DFT results

r²SCAN predicts that Ta3CuAl2C (space group Fd-3m) has a quadrupole coupling size (Cu) of 10.3 MHz, a highest NQR line (Cu) of 5.14 MHz, a field gradient Vzz (Al) of 0.04 ×10²¹ V/m², a field gradient's asymmetry (Al) of 0.00, a quadrupole coupling size (Al) of 0.147 MHz and a highest NQR line (Al) of 0.044 MHz.

r²SCAN gives Al2Si4Ta3 (space group C2) an electrons per atom (filled shells, Ta 5d) of 4.3, a band centre from the Fermi level (filled shells, Ta 5d) of -2.35 eV, an electrons per atom (filled shells, Al 3p) of 2.1, a band centre from the Fermi level (filled shells, Al 3p) of -3.96 eV, an electrons per atom (filled shells, Si 3p) of 2.7 and a band centre from the Fermi level (filled shells, Si 3p) of -3.71 eV.

r2SCAN+rVV10 shifted to the HSE06 gap predicts that C2H7N4NaO2 (space group Pnma) has an onset of direct absorption at 1 per μm of 6.36 eV, a computed onset above band gap of 0.00 eV, an onset of direct absorption at 10 per μm of 6.43 eV, a direct absorption at 589 nm of 0.00 per μm and an efficiency of an ideal solar cell 0.5 μm thick by direct absorption of 0.0 %.

r²SCAN gives BaIn9Sr2 (space group R-3m) a permittivity at 633 nm (ε1) of -16 and a permittivity at 633 nm (ε2) of 20.